Simulation summary

Mg₂CuAlSe₄ (I4̄2m) was studied in r2SCAN meta-GGA, where its unit cell dimension a equals 5.765 Å and its lattice constant c equals 11.48 Å.

NiAgIn₂ (Imm2) was studied in r2SCAN meta-GGA, where its unit cell dimension a equals 2.923 Å, its b lattice parameter equals 4.314 Å, its lattice constant c equals 11.95 Å, its mass per unit volume equals 8.732 g/cm^3, its ⟨d_NN⟩ equals 2.666 Å and its shortest interatomic distance equals 2.618 Å.

Aluminum-site germanium in gamma′-trinickel aluminide (25% Ge-doped) was studied in DFT (PBEsol), where its unit cell dimension a equals 3.521 Å, its avg. dopant–NN distance (12 neighbors) equals 2.489 Å and its change in average atomic volume equals 0.119 %.

CoPt₂ (I4₁/amd) was studied in r2SCAN meta-GGA, where its unit cell dimension a equals 3.847 Å, its lattice constant c equals 22.99 Å, its mass per unit volume equals 17.53 g/cm^3, its ⟨d_NN⟩ equals 2.674 Å and its shortest interatomic distance equals 2.650 Å.

Within r2SCAN meta-GGA, tellurium-site phosphorus (site 2 of 2) in ordered CaSe₀.₂₅Te₀.₇₅ (Cmmm) (8.33% P-doped) is found to have a unit cell dimension a of 8.818 Å, a b lattice parameter of 12.48 Å, a lattice constant c of 4.407 Å, an avg. dopant–NN distance (6 neighbors) of 2.934 Å and a change in average atomic volume of -1.788 %.

Within r2SCAN meta-GGA, germanium-site antimony in AgCuHgGeTe₄ (I4̄) (1 out of 4) is found to have a unit cell dimension a of 6.369 Å, a lattice constant c of 12.22 Å, an avg. dopant–NN distance (4 neighbors) of 2.861 Å and a change in average atomic volume of 1.923 %.

Within r2SCAN meta-GGA, silicon-site cadmium in zirconium silicate (I4₁/amd) (1 out of 6) is found to have a unit cell dimension a of 6.679 Å, a lattice constant c of 6.096 Å, an avg. dopant–NN distance (4 neighbors) of 2.144 Å and a change in average atomic volume of 3.394 %.

Within r2SCAN meta-GGA, a cobalt substitutional in silicon-I (1 out of 32) is found to have a unit cell dimension a of 5.422 Å, an avg. dopant–NN distance (4 neighbors) of 2.257 Å and a change in average atomic volume of -0.957 %.

TaPt₆Ga (P4/mmm) was studied in r2SCAN meta-GGA, where its unit cell dimension a equals 3.950 Å and its lattice constant c equals 7.858 Å.

Within DFT (PBEsol), Nb substituting for Hf in HfZrV4 (F-43m) (1 in 4) is found to have a unit cell dimension a of 7.216 Å, an avg. dopant–NN distance (16 neighbors) of 3.004 Å and a change in average atomic volume of -0.813 %.

Within r2SCAN meta-GGA, Nb substituting for Ta in Ba3Ta2O7 (I4/mmm) (12.5% Nb) is found to have a unit cell dimension a of 4.083 Å, a lattice constant c of 21.69 Å, an avg. dopant–NN distance (6 neighbors) of 2.086 Å and a change in average atomic volume of 0.173 %.

Within r2SCAN meta-GGA, ordered Ba₀.₅Ca₀.₅As (P6̄m2) is found to have a unit cell dimension a of 4.771 Å, a lattice constant c of 6.406 Å, a mass per unit volume of 4.304 g/cm^3, a ⟨d_NN⟩ of 2.861 Å and a shortest interatomic distance of 2.523 Å.

Within r2SCAN+rVV10, Ge2SnF8 (C2/m) is found to have a unit cell dimension a of 9.126 Å, a b lattice parameter of 7.167 Å, a lattice constant c of 5.054 Å, a mass per unit volume of 4.315 g/cm^3, a ⟨d_NN⟩ of 1.941 Å and a conventional-cell β of 104.4 degrees.

Within DFT (PBEsol), Co2PtNi9 (P4/mmm) is found to have a unit cell dimension a of 3.518 Å and a lattice constant c of 10.50 Å.

Palladium-site germanium in MoSi2-type Ti₂Pd (1 out of 9) was studied in r2SCAN meta-GGA, where its unit cell dimension a equals 3.111 Å, its lattice constant c equals 9.907 Å, its avg. dopant–NN distance (8 neighbors) equals 2.731 Å and its change in average atomic volume equals 0.317 %.

HgZn3S4 (Pm) was studied in r2SCAN meta-GGA, where its unit cell dimension a equals 6.409 Å, its b lattice parameter equals 3.875 Å and its lattice constant c equals 6.777 Å.